{"formula": "BeO", "sg": "F-43m", "xc": "HSE", "electronic permittivity": 2.94, "refractive index": 1.72, "birefringence": 0.000, "reflectance below the gap": 0.069, "electronic polarisability [Å³ per formula unit]": 1.28, "observed": "BeO (bromellite, P63mc): size of the birefringence = 0.015 (at 589 nm); BeO (hexagonal, P63mc): refractive index = 1.719 (293 K); BeO (wurtzite, P63mc): electronic permittivity = 3"}
{"formula": "KLaSiSe₄", "sg": "P2₁", "xc": "r2SCAN and r2SCAN+rVV10", "refractive indices for light polarised (at θ = 3° from z and φ = 0° from x)": 2.063, "refractive indices for light polarised (along b)": 2.319, "refractive indices for light polarised (at θ = 87° from z and φ = 180° from x)": 2.352}
{"formula": "MgRu₂O₈", "sg": "P1", "xc": "r2SCAN+rVV10", "remark": "without LO-TO splitting", "top optical phonon [cm⁻¹]": 970}
{"formula": "BiGa₂Se₄", "sg": "P4/nnc", "xc": "r2SCAN+rVV10", "mean on site force constant (Bi) [N/m]": 86, "mean on site force constant (Ga) [N/m]": 158, "mean on site force constant (Se) [N/m]": 119}